DFT results

## reaction SiHCl2Br(g) + e⁻ → SiHCl2⁺(g) + Br⁻(g) + e⁻
PBE0-D3(BJ)//ωB97X-D3(BJ) results
remark: not checked against measurements
thermodynamic energy threshold E_thr at 0 K: 8.53 eV

## gas-phase reaction PH2Cl → PH + HCl
transition-state theory on CCSD(T)//ωB97M-V results
remark: not checked against measurements; the products need a change of spin
log10 of the first-order rate coefficient at the high-pressure limit, in s⁻¹, at 200 °C: -17.6
log10 of the first-order rate coefficient at the high-pressure limit, in s⁻¹, at 300 °C: -12.0
log10 of the first-order rate coefficient at the high-pressure limit, in s⁻¹, at 400 °C: -8.1

## CH3CHOH/Ru(0001) with 1.3 preadsorbed C6H5C2H5 per nm², 1.59 nm² cell, PhEt: ethylbenzene
r2SCAN+rVV10//rev-vdW-DF2 results
remark: the same calculation in rev-vdW-DF2 missed its lab check on clean surfaces; the clean surface's cell may differ in width
shift in adsorption energy vs. the clean surface (positive if weaker): 0.23 eV

## gas-phase reaction Sc(OiPr)3 + H2O → Sc(OH)(OiPr)2 + iPrOH
transition-state theory on ωB97M(2)//PBE0-D3(BJ) results
remark: not checked against measurements; the saddle lies below the separated products; the reactants first form a complex; the barrier from the reactants' complex may be much higher
log10 of the pseudo-first-order rate coefficient (s⁻¹) at 400 °C under 100 Pa of the co-reactant: 6.1

## sapphire (aluminium oxide), Nb incorporated on the Al sublattice, charge +2, atom: Al with 6 O at 1.81 to 2.06 Å, 2.8 Å from the defect
r2SCAN ΔSCF results
remark: such values missed their lab check, which had only other elements
ΔEB(Al 2p) relative to the perfect crystal: 1.02 eV
initial-state component of the aluminum 2p XPS chemical shift, referenced to the defect-free host: 1.05 eV
final-state contribution to the Al 2p core-level shift relative to the perfect crystal: -0.03 eV

## reaction HfF3(NH3)(g) + e⁻ → HfF2(NH3)⁺(g) + F⁻(g) + e⁻
B2GP-PLYP-D3(BJ)//ωB97X-D3(BJ) results
remark: not checked against measurements
thermodynamic energy threshold E_thr at 0 K: 9.30 eV

## rutile TiO2 with 2 Y_Ti and 1 V_O per 8-f.u. cell, most stable configuration found, (110)-oriented film coherently strained on RuO2, Cm symmetry, ideal rutile axes with a ≤ b
PBEsol results
remark: not checked against measurements; the rutile cell is partly reconstructed; for one orientation of the dopants; undoped rutile TiO2 comes out much too soft; includes local shifts around the defects
average a-axis polar displacement of titanium atoms: 0.109 Å
mean Ti polar displacement along the b axis: 0.041 Å
average polar displacement of Ti along c: 0.000 Å

## bare Au(111), ordered monolayer of the thiol C11H24S (R-SH → RS* + ½ H2, R = undecyl), 4.58 molecules per nm², 1 per cell
BEEF-vdW on rev-vdW-DF2 geometries results
remark: not checked against measurements; without the metal adatoms that real thiolates bind; without the herringbone reconstruction
SAM formation energy per molecule vs the unfunctionalized surface and gas-phase precursor (negative if exothermic): -0.79 eV

## aqueous reaction with reactants H2O and SiH2(OH)(SnH3) and products SiH2(OH)2 and SnH4, 1 M in pure H2O, no dissociation, no explicit solvent waters
r2SCAN-D4/SMD//B3LYP-D4 results
remark: checked against only a few measurements
ΔG at 25 °C: -92.4 kJ/mol

## indium gallium oxide (amorphous, 1 In per 5 Ga), H atom (neighbours Ga at 1.58 Å (which has 3 O), In at 2.10 Å (5 O); nearest O at 2.61 and 2.84 Å) at an O vacancy holding one H (charge 0; as H on metal; the missing O was bonded to 1 In and 2 Ga; nearest metals Ga at 1.8 Å, Ga at 2.0 Å, In at 2.1 Å, Ga at 3.6 Å and Ga at 3.6 Å)
r2SCAN results
remark: a learned potential made the glass; it may ionize in a larger cell; this form is never the stable one in HSE06
spin-up minus spin-down s-electron count in the atomic PAW sphere: 0.018 electrons

## Ir(PF3)* → Ir* + PF3* on the Ir(111) surface
RPBE//rev-vdW-DF2 results
remark: this method puts whole depositions too far uphill
reaction energy E_rxn, non-interacting separate adsorbates: 0.21 eV

## monoclinic hafnium dioxide [P21/c], Au interstitial, charge +2, spin 1/2, about Ci symmetry, nucleus: Hf with 7 O at 2.02 to 2.32 Å, 3.32 Å from the atom with the most spin, mean of 2 alike
DD-PBE0 on HSE06 geometries results
remark: this charge is never the stable one
spin-up minus spin-down electron count in the atom's Voronoi cell: 0.000 electrons

## O_i in a-In-Ga-Zn-O (In:Ga:Zn = 3:1:2), site hosting a peroxo group at defect charge 0, one O neighboring Zn at 2.16 Å and In at 2.21 and 2.40 Å, its partner In at 2.12 and 2.25 Å, Fermi level at the bottom of the conduction band, with respect to 1/2 O2
r2SCAN results
remark: a learned potential made the glass; not checked against measurements, and a related check on crystals missed; one site in one model
ΔEf (charge 0): 0.46 eV

## a Si dangling bond (backed by three C) near the interface of Al2O3 on 4H-SiC(0001), 0.9 Å into the 4H-SiC from interface 1, the Si face, (0001), of 4H-SiC against Al2O3, total charge +1, reaction: among the atoms of Si-H + H in a bond of the channel, a step that breaks C-H, Si-H and Al-O and forms O-H
HISS results
remark: one path at one site in one model; a more direct path may be much lower; an end point may not be fully relaxed; more than one step, with one saddle converged; not checked against measurements
forward activation energy: 0.16 eV

## abstraction SiF4(g) + SiH3(g) → SiF3(g) + SiH3F(g)
ωB97X-D3(BJ) results
reaction entropy ΔSr (298 K, 1 bar): 20.7 J/(mol K)
zero-point energy difference (products minus reactants): 5.3 kJ/mol

## amorphous InGaZnO4 cooled from the melt at 3 K/ps, Ga atom (bonded to 4 O; 3.83 Å from the defect) at interstitial H (charge -1; as H on metal; nearest metals Ga at 1.7 Å, Zn at 1.8 Å, Ga at 2.5 Å, In at 2.9 Å and In at 3.2 Å)
r2SCAN results
remark: not checked against measurements; a learned potential made the glass; usually not the lowest form at this charge; without the cell's charged background, about 0.2 eV higher per unit of positive charge; with the core hole its sign may differ
initial-state Ga 1s core-level binding energy shift relative to the Ga average in the defect-free film: -0.27 eV
change in the atom's initial-state Ga 1s binding energy on introducing the defect: -0.27 eV

## aqueous reaction H2O2 + H16O2Si10 (SMILES O[Si]1(O)[SiH]2[SiH2][SiH]3[SiH2][SiH]([SiH2]2)[SiH2][SiH]1[SiH2]3) → H2O + H16O3Si10 (SMILES O[Si]1(O)O[SiH]2[SiH2][SiH]3[SiH2][SiH]([SiH2]2)[SiH2][SiH]1[SiH2]3), 1 M in pure H2O, no dissociation, no explicit solvent waters
PBE0-D3(BJ)/SMD//B3LYP-D4 results
remark: checked against only a few measurements
ΔG at 25 °C: -491.2 kJ/mol

## gaseous GaMeF2, name: difluoro(methyl)gallium
PBE0-D3(BJ)//ωB97X-D3(BJ) results
remark: not checked against measurements
adiabatic IE: 10.98 eV
EA (adiabatic): 0.85 eV
vertical detachment energy of the anion: 1.98 eV

## zinc-blende cadmium(II) sulfide, Zn incorporated on the Cd sublattice
DD-RSH-CAM results
remark: a charge may not be stable
(0/2+) defect level above the top of the valence band: 0.16 eV
(0/2+) defect level below the bottom of the conduction band: 2.52 eV

## gas-phase dissociative ionization e⁻ + AsMe2(SMe) → AsMe2⁺ + SMe + 2 e⁻
CCSD(T)//ωB97X-D3(BJ) results
remark: not checked against measurements
thermodynamic energy threshold E_thr at 0 K: 10.47 eV

## the reactant complex of the gas-phase ligand exchange MoCl5 + AlH(CH3)2 → MoHCl4 + Al(CH3)2Cl, doublet
ωB97X-D3(BJ) results
entropy minus the summed entropies of the isolated reactants, all at 1 bar and 298 K: -172.6 J/(mol K)
Hirshfeld fragment charge (first reactant): 0.28 e
total spin population on the atoms of the first reactant: 1.00

## NiCuSb2 [P-3m1], averaged over orientations, single crystal with fully diffuse surfaces
r2SCAN + a Boltzmann size-effect model results
remark: not checked against measurements; its bulk resistivity comes from a calculation that missed its lab check
resistivity of a 5 nm wide square wire at 295 K: 34.2 micro-ohm cm
resistivity of a 10 nm wide square wire at 295 K: 21.9 micro-ohm cm
resistivity of a 20 nm wide square wire at 295 K: 15.6 micro-ohm cm
resistivity of a 50 nm wide square wire at 295 K: 11.9 micro-ohm cm

## gaseous AlBr3(SMe2), name: tribromo(dimethyl sulfide)aluminium
binary-encounter-Bethe (BEB) theory on Hartree-Fock orbitals with an ωB97M-V threshold results
remark: not checked against measurements
peak electron-impact TICS: 23.0 Å²
position of the maximum in the electron ionisation cross-section: 64 eV

## bare (001) face of TiSi2 in the C54 structure (Strukturbericht notation), MoO2Cl2 adsorbed on a full inhibitor layer of trimethoxy(propyl)silane (bound by Si(nPr)(OMe)3 → SiC5H13O2* + CH3O*; 1.3 per nm²), less one molecule per cell,, 1.57 nm² supercell
transition-state theory on optB88-vdW//r2SCAN+rVV10 results
remark: not checked against measurements; the slab has a lower form; with estimated vibrations
Arrhenius activation energy for molecular desorption (400 °C): 4.60 eV
log10 of the rate coefficient for molecular desorption in s⁻¹ at 250 °C: -26.5
log10 of the rate coefficient for molecular desorption in s⁻¹ at 400 °C: -16.6
log10 of the rate coefficient for molecular desorption in s⁻¹ at 550 °C: -10.3